Simulation summary

Formula; Space group; System; Method; Result
antiperovskite Y3InC; -; -; r2SCAN meta-GGA; "rms electron velocity at the Fermi level 2.73 10⁵ m/s; Drude plasma frequency for E ∥ a 0.72 eV; plasma energy along the b direction 0.72 eV; c-axis plasma frequency 0.72 eV"
In2Se5; C2/m; -; rev-vdW-DF2; heat of formation -0.32 eV atom⁻¹
LiCr2Mo3O12; P-1; -; r2SCAN+U; "G 34 GPa; tensile modulus 89 GPa"
tetragonal ZrPd2; I4/mmm, #139; gap: HSE06, wavelength: 365, period: 100, width: 30, height: 100; r2SCAN, with independent particles; "thin-film refractive index (n) at λ = 365 nm 3.71; k (film, λ = 365 nm) 2.53"